{"formula": "Mg5In2", "sg": "C2/m", "case": "+3% equibiaxial strain in (100)", "xc": "PBEsol", "longest Mg bond length in the first coordination shell [Å]": 3.894, "ε⊥ (normal to the (100) plane) [%]": -2.629}
{"formula": "ordered GaTe0.5Se0.5", "case": "2D slab, under an in-plane biaxial strain of +1%", "xc": "r²SCAN", "E(ε) − E(0) [meV atom⁻¹]": 1.520, "mean in-plane 2D stress (positive = tensile) [N/m]": 0.867}
{"formula": "KScZr2O6", "sg": "Amm2", "xc": "LDA", "remark": "doubtful: it includes the strain energy of another functional's geometry", "ΔEf [eV atom⁻¹]": -3.41}
{"formula": "Mg2TiGeO6", "sg": "R3", "case": "under uniaxial strain of +1% in the [0001] direction", "xc": "LDA", "CBM effective mass [m₀]": 1.37}
{"formula": "Ge5Si3", "sg": "P3m1", "xc": "GW (G0W0@PBE)", "remark": "doubtful: the step to a band edge, which was taken from another method's bands, may not hold here", "calculated VBM–CBM gap [eV]": 0.77}
{"formula": "Ge4Si3", "sg": "R3m", "xc": "PBEsol", "unit-cell edge length a [Å]": 3.932, "lattice parameter c [Å]": 67.38, "ρ [g cm⁻³]": 4.140, "mean nearest-neighbour distance [Å]": 2.395, "shortest Ge–neighbor distance in the first coordination shell [Å]": 2.393, "longest Ge bond length in the first coordination shell [Å]": 2.452}
{"formula": "FeCoNi", "sg": "Pmm2", "xc": "SevenNet-l3i5 (machine-learned potential)", "isotropic shear modulus μ (Hill approximation) [GPa]": 74.08, "Young's modulus (Voigt–Reuss–Hill average) [GPa]": 191.3, "measured": "FeCoNi (fcc, Fm-3m): shear modulus 62.1 GPa, Young's modulus 162.3 GPa (tensile test)"}
{"formula": "HfSnO4", "sg": "Pmmn", "xc": "AM05", "remark": "doubtful: it includes the strain energy of another functional's geometry", "ΔEf [eV atom⁻¹]": -2.53}
{"formula": "K2CdSe2O6", "sg": "R-3m", "xc": "LDA", "ΔEf [eV atom⁻¹]": -1.55}
{"formula": "Sr2TiSnO6", "sg": "P4/mmm", "xc": "GW (G0W0@PBE)", "calculated direct band gap [eV]": 3.915}
{"formula": "SnCO4", "sg": "P2", "xc": "HSE06@PBE", "calculated VBM–CBM gap [eV]": 3.47}
{"formula": "ordered Sn0.3Si0.7", "sg": "R3m", "xc": "LDA", "frequency of the lowest Γ-point optical mode (negative values denote imaginary frequencies) [cm⁻¹]": 46.85}
{"formula": "Gd2O2Se", "sg": "P-3m1", "case": "+0.75% uniaxial strain along [0001]", "xc": "PBE+U", "magnetic moment per atom [Bohr magnetons per atom]": 2.80}
{"formula": "BiScSeTe2", "case": "sheet, +4.8% uniaxial strain along a shortest lattice vector, other dimensions held", "xc": "PBEsol", "CBM depth below vacuum [eV]": 4.86}
{"formula": "HCdOF", "sg": "P63mc", "xc": "LDA", "remark": "doubtful: it relaxed to a cell whose proportions differ from the given one's by over 8%", "calculated VBM–CBM gap [eV]": 1.80}
{"formula": "Ru2Pb3", "sg": "P-4c2", "xc": "PBEsol", "ΔEf [eV atom⁻¹]": 0.29}
{"formula": "ZrSiO4", "sg": "Cmmm", "case": "constrained to the GeSiO4 lattice", "xc": "PBE", "ε(0)": 19.8, "measured": "unstrained ZrSiO4 (zircon, I41/amd): static permittivity 12 (293 K)"}
{"formula": "rock-salt TiC", "xc": "LDA", "DOS within ~0.2 eV of EF [states/eV per atom]": 0.152, "average band velocity magnitude at EF [10⁵ m/s]": 5.535}
{"formula": "ordered Ge0.5Si0.5O2", "sg": "Cmmm", "xc": "vdW-DF2", "volume per atom [Å3/atom]": 9.4}
{"formula": "Ga3ScO6", "sg": "Cm", "xc": "MACE-MPA-0 (machine-learned potential)", "volume per atom [Å3/atom]": 10.9}
{"formula": "Tl2ZnZrS4", "sg": "C2/m", "case": "+3% equibiaxial strain in (001)", "xc": "HSE06@PBE", "calculated direct band gap [eV]": 1.846}
{"formula": "WC-type VN", "case": "under uniaxial strain of +2% in the [1-100] direction", "xc": "rSCAN", "DOS within ~0.2 eV of EF [states/eV per atom]": 0.111}
{"formula": "GaAlBN3", "sg": "P3m1", "case": "external pressure of 12 GPa", "xc": "HSE06@PBE", "calculated VBM–CBM gap [eV]": 4.13}
{"formula": "zinc-blende AlP", "sg": "F-43m", "xc": "LAK", "Poisson's ratio (Voigt–Reuss–Hill average)": 0.241, "Vickers hardness (empirical model) [GPa]": 8.547, "polycrystalline longitudinal sound velocity [km/s]": 8.462, "shear sound speed (polycrystalline) [km/s]": 4.942, "Debye characteristic temperature from elastic data [K]": 593.7, "measured": "microindentation hardness 5.5 GPa, Debye temperature 687 K (300 K)"}